diffusion of the pair of substitutional W and a vacancy on Al sites along the (112)[1-10] symmetric tilt grain boundary in θ-CuAl2 was studied in PBEsol (remark: not checked against measurements; the defect's lowest form includes an antisite, and might come apart), where its segregation energy relative to the same defect in bulk CuAl$_2$ (negative = favourable) equals -1.41 eV.

Within PBEsol, diffusion of the interstitial O along the coincidence interface of Al-terminated θ-CuAl2(001) with TiN(001) (matched at 1:4 surface cells, rotated by 0°, TiN strained by 0.3% and 0.3%) (remark: the same calculation in r2SCAN missed its lab check; an idealized interface) is found to have a segregation energy relative to the same defect in bulk CuAl$_2$ (negative = favourable) of -0.32 eV.